Simulation summary

N on O's site in amorphous In-Zn oxide (In:Zn = 5:1) (at an O site originally bonded to In at 2.08 Å, In at 2.13 Å, In at 2.17 Å, In at 2.27 Å) was studied in HSE06 (relaxed in HSE06) (remark: a learned potential made the glass; not checked against measurements, and a related check on crystals missed; the RPA puts such levels lower in energy; one site in one model), where its transition level ε(+/-) measured down from the CBM equals 0.60 eV.
Within r2SCAN, self-trapped holes (a peroxide at charge +2) in amorphous In-Zn oxide (In:Zn = 1:3) (on atoms within a few Å of an O site at the top of the valence band, originally bonded to Zn at 1.91 Å, Zn at 1.93 Å, Zn at 1.97 Å, Zn at 2.18 Å) (remark: a learned potential made the glass; not checked against measurements, and a related check on crystals missed; a single hole may be bound too weakly; one site in one model; the holes would rather be in the valence band) is found to have a transition level ε(2+/+) measured down from the CBM of 0.98 eV, a transition level ε(+/0) measured down from the CBM of 0.97 eV, a transition level ε(2+/+) measured from the VBM of -0.01 eV and a transition level ε(+/0) measured from the VBM of -0.01 eV.
Within dielectric-dependent range-separated hybrid r²SCAN, substitutional C at the B site with an adjacent H adatom in a freestanding h-BN monolayer (remark: the same atoms are lower as another defect; the conduction band edge is a weakly bound state; such values missed their lab check) is found to have a transition level ε(2+/0) measured down from the CBM of 7.06 eV.
N on O's site in amorphous In-Ga-Zn oxide (In:Ga:Zn = 3:1:1) (at an O site originally bonded to In at 2.03 Å, In at 2.06 Å, In at 2.09 Å) was studied in HSE06 (remark: a learned potential made the glass; not checked against measurements, and a related check on crystals missed; a single hole may be bound too weakly; one site in one model), where its transition level ε(+/0) measured down from the CBM equals 0.09 eV, its transition level ε(0/-) measured down from the CBM equals 0.26 eV, its transition level ε(+/0) measured from the VBM equals 2.03 eV and its transition level ε(0/-) measured from the VBM equals 1.86 eV.
Within HISS, F on O's site in amorphous In-Ga-Zn oxide (In:Ga:Zn = 2:1:3) (at an O site originally bonded to In at 2.05 Å, Zn at 2.16 Å, In at 2.28 Å, In at 2.29 Å) (remark: a learned potential made the glass; not checked against measurements; one site in one model; the ion has left its site, so it's more like an interstitial near a neutral vacancy) is found to have a transition level ε(+/-) measured down from the CBM of -1.11 eV.
an interstitial O2 molecule in amorphous InGaZnO4 of low density (5.24 g/cm³) (at a site beside a void where it rests at charge 0 as a triplet O2 molecule, with O bonded to no metal, and O bonded to no metal) was studied in HISS (remark: a learned potential made the glass; not checked against measurements, and a related check on crystals missed; one site in one model), where its transition level ε(0/2-) measured down from the CBM equals 0.77 eV, its transition level ε(0/-) measured down from the CBM equals 0.78 eV and its transition level ε(-/2-) measured down from the CBM equals 0.76 eV.
Within HSE06 (relaxed in HSE06), N on O's site in amorphous In-Ga oxide (In:Ga = 1:2) (at an O site originally bonded to Ga at 1.86 Å, Ga at 1.87 Å, Ga at 2.06 Å) (remark: a learned potential made the glass; not checked against measurements, and a related check on crystals missed; one site in one model) is found to have a transition level ε(+/0) measured down from the CBM of 1.22 eV, a transition level ε(0/-) measured down from the CBM of 1.04 eV, a transition level ε(+/-) measured from the VBM of 1.78 eV, a transition level ε(+/0) measured from the VBM of 1.69 eV and a transition level ε(0/-) measured from the VBM of 1.87 eV.
F on O's site in amorphous In-Ga-Zn oxide (In:Ga:Zn = 1:1:2) (at an O site originally bonded to Zn at 1.88 Å, Zn at 1.88 Å, In at 2.08 Å) was studied in r2SCAN (remark: a learned potential made the glass; not checked against measurements; one site in one model; may include the glass's own relaxation; in a larger cell the conduction band may take its electrons; includes a lasting rearrangement of the glass), where its transition level ε(+/-) measured down from the CBM equals -0.97 eV.
an O vacancy in amorphous In-Ga-Zn oxide (In:Ga:Zn = 5:1:3) (168-atom sample no. 3) was studied in HSE06 (remark: a learned potential made the glass; not checked against measurements; the RPA puts such levels lower in energy), where its (+2/0) charge transition level below the conduction band minimum, between the most stable site of each charge state equals -0.64 eV.
the fluorine-on-oxygen substitutional defect in amorphous indium-gallium-zinc oxide (In:Ga:Zn molar ratio of 2:2:1) (O site with d(O–Ga) = 1.83 Å, d(O–Zn) = 1.99 Å, d(O–In) = 2.18 Å in the defect-free cell) was studied in HSE06 (relaxed in HSE06) (remark: a learned potential made the glass; not checked against measurements; one site in one model), where its transition level ε(+/-) measured down from the CBM equals -0.94 eV.
Within HSE06, one N atom replacing one O atom in amorphous In-Ga oxide (In:Ga atomic ratio 1:5) (at the oxygen position bound to gallium at 1.91, 2.06 and 2.07 Å and to indium at 2.33 Å before defect formation) (remark: a learned potential made the glass; not checked against measurements, and a related check on crystals missed; the RPA puts such levels lower in energy; one site in one model) is found to have a transition level ε(+/-) measured down from the CBM of 1.64 eV.
oxygen vacancy in amorphous In–Ga–O (In:Ga = 2:1) (simulation cell of 180 atoms, sample ID 6) was studied in HISS (remark: a learned potential made the glass; not checked against measurements; corrected for the glass's own relaxation), where its (+2/0) charge transition level below the conduction band minimum, between the most stable site of each charge state equals -0.26 eV.
a doubly H-occupied O vacancy in amorphous indium gallium zinc oxide (In:Ga:Zn = 1:3:6) (site-averaged) was studied in HSE06 (relaxed in HSE06) (remark: a learned potential made the glass; not checked against measurements; the RPA puts such levels lower in energy), where its transition level ε(2+/0) measured down from the CBM equals -0.23 eV and its E_CBM − ε(+2/0), with any energy-lowering hop made in each charge state equals -0.15 eV.
Within HISS, the chlorine-on-oxygen substitutional defect in amorphous indium-gallium-zinc oxide (In:Ga:Zn molar ratio of 5:1:6) (O site, original bond lengths 1.84 Å (Ga), 2.06 Å (In), 2.16 Å (In)) (remark: a learned potential made the glass; not checked against measurements; one site in one model; the ion has left its site, so it's more like an interstitial near a neutral vacancy) is found to have a transition level ε(+/-) measured down from the CBM of -0.31 eV.
F on O's site in amorphous Ga-Zn oxide (Ga:Zn = 1:5) (at an O site originally bonded to Ga at 1.80 Å, Zn at 1.89 Å, Zn at 1.98 Å) was studied in HISS (remark: a learned potential made the glass; not checked against measurements; one site in one model; the ion has left its site, so it's more like an interstitial near a neutral vacancy), where its transition level ε(+/-) measured down from the CBM equals -0.59 eV.
O2 as a molecular interstitial in an amorphous oxide with cation composition Ga:Zn = 1:1 (void-adjacent site where it sits as triplet O2 in charge state 0, neither O bonded to a metal) was studied in HSE06 (remark: a learned potential made the glass; not checked against measurements, and a related check on crystals missed; one site in one model), where its transition level ε(0/2-) measured down from the CBM equals 0.77 eV, its transition level ε(0/-) measured down from the CBM equals 0.85 eV and its transition level ε(-/2-) measured down from the CBM equals 0.69 eV.